Computed values

DFT (r2SCAN) gives PdGeF8 (space group No. 15) a magnetic moment per atom of 0.00 μB/atom.
DFT (r2SCAN) predicts that KNaMnS6 (space group No. 146) has a magnetic moment per atom of 0.00 μB/atom.
DFT (PBE) predicts that LiVTe2 (space group P-3m1) has a magnetic moment per atom of 0.50 μB/atom.
DFT (LDA) predicts that RbPt4Tl (space group No. 8) has a magnetic moment per atom of 0.00 μB/atom.
DFT (r2SCAN) gives sodium tetrafluoroborate (space group No. 215) a magnetic moment per atom of 0.00 μB/atom.
DFT (r2SCAN) predicts that strontium dithionate (space group No. 14) has a magnetic moment per atom of 0.00 μB/atom.
DFT (r2SCAN) gives molybdenum triboride (space group No. 166) a magnetic moment per atom of 0.00 μB/atom.
DFT (r2SCAN) gives U2NiC3 (space group No. 129) a magnetic moment per atom of 0.61 μB/atom.
DFT (r2SCAN) gives Mn3Co6Sn2As (space group No. 71) a magnetic moment per atom of 1.34 μB/atom.
r²SCAN+U gives Mg2CrRuO6 (space group No. 146) a magnetic moment per atom of 0.00 μB/atom.
r²SCAN+rVV10 predicts that dicalcium ferrite (space group No. 46) has a magnetic moment per atom of 0.00 μB/atom.
hybrid DFT (HSE06) predicts that Mn2Se2O7 (space group No. 5) has a magnetic moment per atom of 0.00 μB/atom.